Simulation summary

ThAsTe (P4/nmm), no spin by r2SCAN+rVV10 -> E_form -1.37 eV/atom
MoCrB4 (R-3m, No. 166) by DFT (r2SCAN) -> elastic shear modulus 240 GPa, elastic modulus 570 GPa
NiRuAs (P4/nmm) by DFT (PBE) -> E_form -0.11 eV/atom
LiGa3 (Pm-3m, No. 221) by DFT (r2SCAN) -> V/N 16.0 Å^3/atom
Gd2BeO4 (Pna2_1, No. 33) by DFT (r2SCAN) -> net magnetic moment μ 0.00 μ_B/atom
Cs2KP (P6_3/mmc, No. 194) by DFT (r2SCAN) -> E_form -0.33 eV/atom
Rh3PtBi2Sb2 (Pm), no spin by DFT (r2SCAN) -> bulk modulus B0 132 GPa
CsRh2As2 (I4/mmm, No. 139) by r2SCAN+rVV10 -> net magnetic moment μ 0.00 μ_B/atom